First-principles data

With r²SCAN, we obtain for CsHgNO3Cl2 [P63/mmc] (+1% biaxial strain in the (10-10) plane, other dimensions held) a mean nearest-neighbor separation of 1.935 Å, a minimum first-shell distance around Cl of 2.315 Å and a d_max from Cl to its first coordination shell of 2.315 Å.
With HSE06+D3, we obtain for C14H8O2 [P21/c] (at 1 GPa) an electron band mass of 2.51 mₑ.
With HSE06, we obtain for ScGe2 [Cmcm] (-2.4% biaxial strain in the (001) plane) a V/N of 17.6 Å3/atom.
Calculations on AuRhSe2 [P63/mmc] with r²SCAN yield a calculated band gap of 0.33 eV.
Calculations on TiNiAl6 [C2] (-2.4% uniaxial strain along [100]) with PBEsol yield a V/N of 14.6 Å3/atom.
Calculations on Li3N [P6/mmm] (+2% biaxial strain in the (0001) plane) with GW (G0W0 from PBE) yield a calculated E_g^dir of 1.957 eV.
Calculations on PdPt6Sn4 [P3m1] with PET-OMat-S (machine-learned potential) yield a V/N of 18.4 Å3/atom.
With HSE06, we obtain for alpha-Ga2O3 [R-3c] a calculated E_g^dir of 4.800 eV and a median optical transition energy of 11.91 eV. Experiment gives it a smallest direct gap of 5.32 eV (corundum).
With HSE06, we obtain for LiICl2 [P63/mmc] an E_form of -1.01 eV per atom.
With PBEsol, we obtain for UBi2O6 [P-3m1] (+3% biaxial strain in the (0001) plane) a V/N of 14.1 Å3/atom.
Calculations on RuVCoGa [F-43m] (on the lattice of RuFeCoGa) with r²SCAN yield a calculated band gap of 0.00 eV.
Calculations on TmZnSn [P63/mmc] (on the lattice of TmZnAl) with HSE06 yield a magnetization M of 0.34 μB/atom.